Computed values

At the HSE06 hybrid DFT level, a substitutional platinum dopant (PtSi) in Si-I (most favourable atomic arrangement for each defect charge) shows a ΔE^f (q = +2, EF = Ev, hydrostatic, ΔV/V0 = -1.5%) of -5 meV and a ΔE^f (q = +2, EF = Ev, hydrostatic, ΔV/V0 = +1.5%) of 6 meV.